First-principles data

We ran r2SCAN on orthorhombic V$_{5}$Al in #65 and found that its lowest optical phonon at the zone centre (negative if imaginary) is 151.1 cm⁻¹.

When rhombohedral CdSnAsSb in #160 (uniaxial strain ∥ [0001]: +4.5%) is calculated with r2SCAN, the lowest optical phonon at the zone centre (negative if imaginary) is 40.72 cm⁻¹.

We ran MACE-MPA-0 (machine-learned potential) on monoclinic Li$_{2}$Mg$_{2}$TlGaO$_{6}$ in #5 and found that its lowest optical phonon at the zone centre (negative if imaginary) is 119.1 cm⁻¹.

We ran SevenNet-0 (machine-learned potential) on orthorhombic TaMo$_{2}$ in #63 and found that its lowest optical phonon at the zone centre (negative if imaginary) is 66.46 cm⁻¹.

When MgSnO3 in Cmcm is calculated with HSE06, the lowest optical phonon at the zone centre (negative if imaginary) is -94.42 cm⁻¹.

When FeSi2 in P4/mmm (-2.4% biaxial strain in the (001) plane) is calculated with rev-vdW-DF2, the lowest optical phonon at the zone centre (negative if imaginary) is 229.8 cm⁻¹.

We ran r2SCAN on MgCdTe2 in P-4m2 (at 0.5 GPa) and found that its lowest optical phonon at the zone centre (negative if imaginary) is 43.79 cm⁻¹, its mean lattice thermal conductivity at 300 K is 5.973 W/(m K), its lattice thermal conductivity across the c axis at 300 K is 6.174 W/(m K), its lattice thermal conductivity along the c axis at 300 K is 5.571 W/(m K) and its mean lattice thermal conductivity at 300 K with a single isotope of each element is 6.115 W/(m K).

We ran r2SCAN on Ga2B2AsP3 in Pm and found that its lowest optical phonon at the zone centre (negative if imaginary) is 86.77 cm⁻¹.

When tetragonal FePt$_{2}$In in #123 is calculated with PBEsol (remark: not the ground state), the lowest optical phonon at the zone centre (negative if imaginary) is 76.60 cm⁻¹.

When trigonal Hf$_{3}$SSe$_{4}$Te in #156 (uniaxial strain ∥ [11-20]: +1%) is calculated with rVV10, the lowest optical phonon at the zone centre (negative if imaginary) is 17.73 cm⁻¹.

We ran r2SCAN on Fe2Sb2O7 in C2/m (on the lattice of Fe2As2O7) (remark: doubtful: it relaxed to a cell whose proportions differ from the given one's by over 8%) and found that its lowest optical phonon at the zone centre (negative if imaginary) is -1022 cm⁻¹.

When trigonal In$_{3}$AsSb$_{2}$ in #164 is calculated with PBEsol, the lowest optical phonon at the zone centre (negative if imaginary) is 56.76 cm⁻¹.

We ran HSE06 on trigonal CuAu$_{2}$BiIn in #156 and found that its lowest optical phonon at the zone centre (negative if imaginary) is 36.54 cm⁻¹.

When BeZnS2 in Pmc21 is calculated with PBEsol, the lowest optical phonon at the zone centre (negative if imaginary) is 79.23 cm⁻¹, the mean electronic relative permittivity is 5.751 and the long-wavelength refractive index (mean over directions) is 2.398.

We ran PBEsol on trigonal SrNiTeO$_{6}$ in #149 and found that its lowest optical phonon at the zone centre (negative if imaginary) is 123.8 cm⁻¹.

When chalcopyrite silver thioaluminate ((110)-plane biaxial strain: +2.4%) is calculated with PET-OMat-S (machine-learned potential), the lowest optical phonon at the zone centre (negative if imaginary) is 33.46 cm⁻¹.

When Al3PAsSb in C222 is calculated with r2SCAN, the lowest optical phonon at the zone centre (negative if imaginary) is 80.25 cm⁻¹, the mean lattice thermal conductivity at 300 K is 33.44 W/(m K) and the mean lattice thermal conductivity at 300 K with a single isotope of each element is 33.92 W/(m K).

We ran r2SCAN on monoclinic NaTlZnS$_{2}$ in #12 (lattice parameters set to NaTlCdS$_{2}$ values) and found that its lowest optical phonon at the zone centre (negative if imaginary) is 32.66 cm⁻¹, its mean electronic relative permittivity is 5.214 and its long-wavelength refractive index (mean over directions) is 2.283.

We ran HSE06 on rhombohedral ZnSc$_{4}$P$_{4}$S in #160 and found that its lowest optical phonon at the zone centre (negative if imaginary) is 30.38 cm⁻¹.

When monoclinic SrCd$_{2}$PbTeSe$_{3}$ in #6 is calculated with HSE06, the lowest optical phonon at the zone centre (negative if imaginary) is 32.39 cm⁻¹.

When tetragonal TlO in #139 is calculated with r2SCAN, the lowest optical phonon at the zone centre (negative if imaginary) is 80.33 cm⁻¹.

When YTiN in P4/nmm is calculated with r2SCAN, the lowest optical phonon at the zone centre (negative if imaginary) is 146.6 cm⁻¹.

We ran PBEsol on Y4AsBiSb2 in Cmmm and found that its lowest optical phonon at the zone centre (negative if imaginary) is 63.91 cm⁻¹.

We ran PET-OMat-S (machine-learned potential) on tetragonal SrZn$_{2}$GeSi in #107 and found that its lowest optical phonon at the zone centre (negative if imaginary) is -25.02 cm⁻¹.

When cuprite red copper oxide is calculated with PBEsol, the lowest optical phonon at the zone centre (negative if imaginary) is 68.02 cm⁻¹.

We ran PBEsol on rhombohedral Mg$_{3}$S$_{2}$Se in #160 and found that its lowest optical phonon at the zone centre (negative if imaginary) is 56.27 cm⁻¹.

When B2PSb in R3m (+4.5% biaxial strain in the (0001) plane) is calculated with r2SCAN, the lowest optical phonon at the zone centre (negative if imaginary) is 154.7 cm⁻¹, the mean lattice thermal conductivity at 300 K is 58.63 W/(m K), the lattice thermal conductivity along the c axis at 300 K is 62.61 W/(m K) and the mean lattice thermal conductivity at 300 K with a single isotope of each element is 62.73 W/(m K).

When tetragonal Zr$_{4}$HfRu in #123 is calculated with PET-MAD-S 1.6 (machine-learned potential), the lowest optical phonon at the zone centre (negative if imaginary) is 67.92 cm⁻¹.

When orthorhombic PtNO$_{2}$F$_{6}$ in #65 (P = 1 GPa) is calculated with r²SCAN+D3(BJ), the lowest optical phonon at the zone centre (negative if imaginary) is -292.8 cm⁻¹.

When ZrTi3S8 in R-3m is calculated with GFN1-xTB (tight binding), the lowest optical phonon at the zone centre (negative if imaginary) is -82.44 cm⁻¹.

When orthorhombic CuInSSe in #24 is calculated with r2SCAN, the lowest optical phonon at the zone centre (negative if imaginary) is 61.90 cm⁻¹.

We ran HSE06 on BaAg2SnS4 in I222 (-3.6% uniaxial strain along [010]) and found that its lowest optical phonon at the zone centre (negative if imaginary) is 25.99 cm⁻¹.